{"formula": "HfSiO4", "sg": "F-43m", "xc": "GLLB-SC", "calculated min. direct gap [eV]": 9.498}
{"formula": "Ta3V4", "sg": "I4/mmm", "xc": "r²SCAN", "elastic stiffness coefficient c33 [GPa]": 275.8, "elastic stiffness coefficient c44 [GPa]": 34.76, "Poisson's ratio (Voigt–Reuss–Hill average)": 0.397, "longitudinal sound speed in the polycrystalline material [km s⁻¹]": 4.687, "v_t (polycrystal) [km s⁻¹]": 1.938, "Debye temperature (elastic) [K]": 262.6}
{"formula": "Ba3Bi2P4", "sg": "C2/c", "xc": "r²SCAN", "calculated energy band gap [eV]": 0.62}
{"formula": "beta-acetonitrile (C2H3N)", "sg": "Cmc21", "case": "at 3 GPa", "xc": "PBEsol+D3(BJ)", "average electron effective mass [mₑ]": 0.90}
{"formula": "TaSn3S2Se6", "sg": "P3m1", "case": "at 1.5 GPa", "xc": "r2SCAN+D3(BJ)", "mean atomic volume [Å3/atom]": 23.4}
{"formula": "ordered LaAs0.8Sb0.2", "sg": "I4/mmm", "case": "+0.75% biaxial strain in the (001) plane", "xc": "WC", "N(E) within ~0.2 eV of E_F [states/eV per atom]": 0.093}
{"formula": "Co2AgAl3", "sg": "P3m1", "case": "on the lattice of Co2CuAl3", "xc": "LDA", "net magnetization [μ_B/atom]": 0.46}
{"formula": "La4Bi3Te", "sg": "P2/c", "xc": "MS-PBEl", "N(E) within ~0.4 eV of E_F [states/eV per atom]": 0.343}
{"formula": "MnNi2Al4", "sg": "R-3m", "xc": "GGA-PBEsol", "mass per unit volume [g/cm3]": 5.054, "mean distance to the closest neighbouring atom [Å]": 2.433, "lattice parameter along the a axis [Å]": 4.043, "lattice parameter c [Å]": 19.51, "mean distance d_avg of the 11 nearest atoms from the Ni site [Å]": 2.559}
{"formula": "ordered In0.5Sc0.5N", "sg": "P-3m1", "case": "on the lattice of GaScN2", "xc": "HSE", "average electron effective mass [mₑ]": 0.27}
{"formula": "W3Si2", "sg": "P4/mbm", "xc": "SG4", "N(E) within ~0.2 eV of E_F [states/eV per atom]": 0.560, "G_H [GPa]": 89.92, "Young's modulus E in the Hill approximation [GPa]": 242.8, "elastic stiffness coefficient c11 [GPa]": 346.9, "elastic stiffness coefficient c12 [GPa]": 246.5, "elastic stiffness coefficient c13 [GPa]": 227.6}
{"formula": "U3Fe2NiAl3", "sg": "P-62m", "xc": "MACE-MPA-0 (machine-learned potential)", "bulk modulus K [GPa]": 115}
{"formula": "Pt", "sg": "Im-3m", "xc": "AM05", "remark": "doubtful: the cell is unstable against strain in DFT", "elastic stiffness coefficient c11 [GPa]": 208.2, "elastic stiffness coefficient c12 [GPa]": 316.6, "elastic stiffness coefficient c44 [GPa]": 170.6}
{"formula": "MnRu5Si4", "sg": "P4/mmm", "xc": "r2SCAN+SOC", "remark": "not the ground state", "N(E) within ~0.2 eV of E_F [states/eV per atom]": 0.330, "largest on-site spin moment [μ_B]": 3.730, "maximum absolute site-resolved orbital moment m_orb [μ_B]": 0.012}
{"formula": "NbRhAu", "sg": "I4mm", "xc": "WC", "remark": "doubtful: it includes the strain energy of another functional's geometry", "formation energy per atom [eV/atom]": -0.33}
{"formula": "Sr2Ca2Sb2Se", "sg": "I4/mmm", "xc": "WC", "remark": "without LO-TO splitting", "highest optical phonon frequency at Γ [cm-1]": 361}
{"formula": "SnGe2S4Te2", "sg": "Cm", "case": "on the lattice of Ti2SnS4Te2", "xc": "r²SCAN", "N(E) within ~0.2 eV of E_F [states/eV per atom]": 0.212}
{"formula": "C14H10N4S4", "sg": "C2/m", "case": "-3.6% uniaxial strain along [001], other dimensions held", "xc": "HISS", "calculated energy band gap [eV]": 0.00}
{"formula": "BaSrIn2P2", "sg": "P-3m1", "xc": "HSE", "remark": "doubtful: it includes the strain energy of another functional's geometry", "formation energy per atom [eV/atom]": -0.71}
{"formula": "CsGeSbCl6", "sg": "P312", "xc": "HSE", "calculated energy band gap [eV]": 3.90}
{"formula": "Li5RhO4", "sg": "C2/m", "xc": "TM", "N(E) within ~0.2 eV of E_F [states/eV per atom]": 0.215, "degree of spin polarisation around E_F [%]": -99.95, "largest on-site spin moment [μ_B]": 1.338}
{"formula": "VZr2SSe5", "sg": "Cm", "xc": "rev-vdW-DF2", "net magnetization [μ_B/atom]": 0.12}
{"formula": "Hf4AuGeC2", "sg": "P-6m2", "case": "+1.5% biaxial strain in the (0001) plane", "xc": "r2SCAN+SOC", "N(E) within ~0.2 eV of E_F [states/eV per atom]": 0.419, "strain energy [meV per atom]": 6.831, "mean in-plane stress σ_∥ (positive = tensile) [GPa]": 4.424}
{"formula": "MgZnSn2P4O16", "sg": "C2/m", "xc": "r²SCAN", "hole effective mass (harmonic mean over directions) [mₑ]": 1.972}